Compound	Symmetry	System	Functional	Remark	ΔE_rxn per atom removed (overall reaction) [eV]
bulk crystalline MgCl2	R-3m	etch reaction MgCl2(s) + 2 HNMe2(g) → Mg(NMe2)2(g) + 2 HCl(g)	ωB97M-V//r2SCAN+rVV10	only r2SCAN+rVV10 has a lab check's verdict	6.00
α-AlF3 (01-12) surface with one additional AlF3 unit on it	-	reaction Al* + 3 F* + 3 SiCl4(g) → AlCl3(g) + 3 SiFCl3(g) at the added Al atom (originally bonded to 5 F), 1.92 nm² surface cell	r2SCAN+rVV10	this method missed its lab check on which materials etch	2.55
Cu(111) with an adatom	-	reaction Cu* + 2 HCl(g) + NH3(g) → CuCl2(NH3)(g) + H2(g) at the added Cu atom (originally bonded to 3 Cu), 1.37 nm² cell	r2SCAN+rVV10	not checked against measurements	-0.81
a-Al2O3 surface, F surface density 7.2 nm⁻²	-	reaction Al* + 3 F* + NH3(g) → Al vacancy + AlF3(NH3)(g) at a top Al atom (originally bonded to 2 O and 2 F), 1.11 nm² surface cell	HSE06-D3(BJ)//r2SCAN+rVV10	not checked against measurements; one patch of a glass that a learned potential made; the surface is metastable, as it has a lower form	1.40
GaF3 (01-12) with one GaF3 unit added	-	reaction Ga* + 3 F* + 3 Hacac(g) → Ga(acac)3(g) + 3 HF(g) at the added Ga atom (originally bonded to 6 F), 2.01 nm² surface cell	ωB97M-V//r2SCAN+rVV10	r2SCAN+rVV10 missed its lab check on which materials etch	1.43
HfF4 (amorphous)	-	reaction Hf* + 4 F* + 2 SiCl4(g) → Hf vacancy + HfF2Cl2(g) + 2 SiFCl3(g) at a top Hf atom (originally bonded to 6 F), 1.39 nm² surface cell	r2SCAN+rVV10	this method missed its lab check on which materials etch; one site of one small amorphous model	2.28
ZrF4(-111) in the β phase	-	reaction Zr* + 4 F* + Al(CH3)3(g) → Zr vacancy + ZrF3(CH3)(g) + AlF(CH3)2(g) at a top Zr atom (originally bonded to 6 F), 1.80 nm² surface cell	rev-vdW-DF2//r2SCAN+rVV10	r2SCAN+rVV10 missed its lab check on which materials etch	2.25
HfF4 (100) with one HfF4 unit added	-	reaction Hf* + 4 F* + 4 SiCl4(g) → HfCl4(g) + 4 SiFCl3(g) at the added Hf atom (originally bonded to 6 F), 1.52 nm² surface cell	r2SCAN+rVV10	this method missed its lab check on which materials etch	0.71
fluorinated w-ZnO(10-10) (11.9 F/nm²)	-	reaction Zn* + 2 F* + Zn(C2H5)2(g) → Zn vacancy + 2 ZnF(C2H5)(g) at a top Zn atom (originally bonded to 4 F and 1 O), 1.34 nm² surface cell	rev-vdW-DF2//r2SCAN+rVV10	r2SCAN+rVV10 missed its lab check on which materials etch; the surface is metastable, as it has a lower form	1.58
fluorinated m-ZrO2(-111) with 18.0 F/nm²	-	reaction Zr* + 4 F* + 4 HBr(g) → Zr vacancy + ZrBr4(g) + 4 HF(g) at a top Zr atom (originally bonded to already come out onto the surface, 6.4 Å from its site, and has 6 F), rebuilt surface structure, A_cell = 1.33 nm²	rev-vdW-DF2//r2SCAN+rVV10	r2SCAN+rVV10 missed its lab check on which materials etch; the surface has many rebuilt forms, and lower ones may exist; the surface is metastable, as it has a lower form	2.86
fluorinated bixbyite In2O3(111), with 3.4 F per nm²	-	reaction In* + 3 F* + 3 HCOOH(g) → In vacancy + In(HCOO)3(g) + 3 HF(g) at a top In atom (originally bonded to 3 O and 3 F), 1.78 nm² cell	RPBE//r2SCAN+rVV10	r2SCAN+rVV10 missed its lab check on which materials etch	3.02
bulk crystalline NiCl2	R-3m	etch reaction NiCl2(s) + PEt3(g) → NiCl2(PEt3)(g)	RPBE//r2SCAN+rVV10	only r2SCAN+rVV10 has a lab check's verdict; a structure isn't fully relaxed; another spin state is close in energy	-0.52